Simulation summary

1. MgScAu2Si2 in P-6m2: r2SCAN+D3(BJ)-ATM density of electronic states g(E) within roughly 0.2 eV on either side of the Fermi level 0.312 states/eV per atom
2. VWAuPt in Pmmm, No. 47, in the VWRhPt lattice: GGA-PBEsol density of electronic states g(E) within roughly 0.2 eV on either side of the Fermi level 0.961 states/eV per atom, average band velocity magnitude at E_F 3.301 10⁵ m/s, free-carrier plasma energy averaged over all directions 5.425 eV, direction-averaged ρλ 7.454 10⁻¹⁶ Ω m²
3. Hf3Sn in Pm-3m, No. 221: AM05 density of electronic states g(E) within roughly 0.2 eV on either side of the Fermi level 0.995 states/eV per atom, average band velocity magnitude at E_F 3.096 10⁵ m/s
4. In5NAs3Sb in R3m, No. 160, pressure: 0.5 GPa: GGA-PBEsol density of electronic states g(E) within roughly 0.2 eV on either side of the Fermi level 0.098 states/eV per atom
5. Heusler Co2MnGa in Fm-3m, No. 225: DFT-LDA density of electronic states g(E) within roughly 0.2 eV on either side of the Fermi level 0.522 states/eV per atom, average band velocity magnitude at E_F 1.818 10⁵ m/s, spin polarisation in the vicinity of the Fermi level 84.96 %, highest spin moment of any atom 2.509 μB; vs experiment: ordered moment = 3 μB (L21, for Mn)
6. HfCuGa in Immm, No. 71: GGA-PBEsol density of electronic states g(E) within roughly 0.2 eV on either side of the Fermi level 0.655 states/eV per atom, free-carrier plasma energy averaged over all directions 4.355 eV, direction-averaged ρλ 11.97 10⁻¹⁶ Ω m²
7. Hg2SnSiBi4 in I-4, No. 82: SCAN density of electronic states g(E) within roughly 0.2 eV on either side of the Fermi level 0.159 states/eV per atom
8. ZrCuSn in P63mc, No. 186: GGA-PBEsol density of electronic states g(E) within roughly 0.2 eV on either side of the Fermi level 0.384 states/eV per atom
9. Zr2CuAl2 in P4/mbm, No. 127: N12 density of electronic states g(E) within roughly 0.2 eV on either side of the Fermi level 0.505 states/eV per atom
10. SrAg2GaGe in Imm2, on the lattice of SrZn2GaGe: HISS density of electronic states g(E) within roughly 0.2 eV on either side of the Fermi level 0.304 states/eV per atom
11. GeNb3C3Sn in Pmm2, No. 25: r2SCAN+SOC density of electronic states g(E) within roughly 0.2 eV on either side of the Fermi level 0.466 states/eV per atom
12. AgCuPS4 in I-4, No. 82, biaxially strained by -1.5% in the (001) plane: r2SCAN+rVV10 density of electronic states g(E) within roughly 0.2 eV on either side of the Fermi level 0.694 states/eV per atom, strain energy per atom 1.049 meV per atom, average in-plane stress (σ_xx + σ_yy)/2 (tensile > 0) -0.489 GPa
13. CoAl4 in I4/m, No. 87: vdW-DF2 density of electronic states g(E) within roughly 0.2 eV on either side of the Fermi level 0.451 states/eV per atom
14. HfWS2Te2 in P3m1: rVV10 density of electronic states g(E) within roughly 0.2 eV on either side of the Fermi level 0.395 states/eV per atom
15. MgSnZn2Te4 in C2/m, on the lattice of CdSnZn2Te4: GGA-PBEsol density of electronic states g(E) within roughly 0.2 eV on either side of the Fermi level 0.155 states/eV per atom
16. Pt2Si in I4/mmm, No. 139, +1.8% [110]/[001] shear strain: r2SCAN meta-GGA density of electronic states g(E) within roughly 0.2 eV on either side of the Fermi level 0.236 states/eV per atom, average band velocity magnitude at E_F 11.11 10⁵ m/s, strain energy per atom 0.981 meV per atom, σ_shear 1.095 GPa
17. Y3Cu2 in Cmmm, No. 65: DFT-LDA density of electronic states g(E) within roughly 0.2 eV on either side of the Fermi level 1.062 states/eV per atom
18. Ca2CuSi in Fm-3m, on the lattice of Ca2AgSi: TM density of electronic states g(E) within roughly 0.2 eV on either side of the Fermi level 0.448 states/eV per atom, average band velocity magnitude at E_F 5.132 10⁵ m/s
19. Zr4CN3 in R-3m, No. 166: GGA-PBEsol density of electronic states g(E) within roughly 0.2 eV on either side of the Fermi level 0.299 states/eV per atom
20. Cu3Ge in P63/mmc, No. 194: WC density of electronic states g(E) within roughly 0.2 eV on either side of the Fermi level 0.258 states/eV per atom, relative energy E_rel (reference: Pm-3m structure) -24.02 meV per atom
21. HfZrMo2 in Fm-3m, No. 225: r2SCAN meta-GGA (remark: doubtful: the average over energy may be far from the value at the Fermi level itself, and can even change the other way) density of electronic states g(E) within roughly 0.2 eV on either side of the Fermi level 1.664 states/eV per atom
22. BaPd2Sn2 in C2/m, No. 12: DFT-LDA density of electronic states g(E) within roughly 0.2 eV on either side of the Fermi level 0.559 states/eV per atom
23. Ti4CN3 in Pmmm, No. 47, in the Zr4CN3 lattice: HISS density of electronic states g(E) within roughly 0.2 eV on either side of the Fermi level 0.372 states/eV per atom
24. CuRh2Pt in I4/mmm, No. 139, in the IrRh2Pt lattice: DFT-LDA density of electronic states g(E) within roughly 0.2 eV on either side of the Fermi level 1.150 states/eV per atom, average band velocity magnitude at E_F 2.597 10⁵ m/s
25. NbMoGe2 in Imm2, No. 44: r2SCAN+SOC density of electronic states g(E) within roughly 0.2 eV on either side of the Fermi level 0.623 states/eV per atom, average band velocity magnitude at E_F 3.056 10⁵ m/s
26. ZrTaSnS6 in P3m1, No. 156, pressure: 1 GPa: TM density of electronic states g(E) within roughly 0.2 eV on either side of the Fermi level 0.285 states/eV per atom
27. TaV2Mn in Immm, No. 71: GGA-PBEsol density of electronic states g(E) within roughly 0.2 eV on either side of the Fermi level 0.720 states/eV per atom, average band velocity magnitude at E_F 4.084 10⁵ m/s, polycrystalline shear modulus in the Voigt-Reuss-Hill approximation 79.78 GPa, Hill Young's modulus E_H 214.2 GPa, Poisson's ratio (Voigt–Reuss–Hill average) 0.343, longitudinal sound speed in the polycrystalline material 5.649 km s⁻¹
28. Ti3Te in Pm-3m: DFT-LDA density of electronic states g(E) within roughly 0.2 eV on either side of the Fermi level 1.336 states/eV per atom
29. EuP2O4I in P4/mmm, No. 123: r2SCAN meta-GGA density of electronic states g(E) within roughly 0.2 eV on either side of the Fermi level 0.451 states/eV per atom, spin polarisation in the vicinity of the Fermi level 70.17 %, highest spin moment of any atom 6.348 μB
30. Ba2CuPtGe6 in Amm2: HSE06 hybrid DFT density of electronic states g(E) within roughly 0.2 eV on either side of the Fermi level 0.281 states/eV per atom
31. Ni2CuZn5 in I4/mmm: r2SCAN+rVV10 density of electronic states g(E) within roughly 0.2 eV on either side of the Fermi level 0.382 states/eV per atom
32. Zr2NiIn in P4/mmm, No. 123: PBEsol+SOC (remark: doubtful) density of electronic states g(E) within roughly 0.2 eV on either side of the Fermi level 1.022 states/eV per atom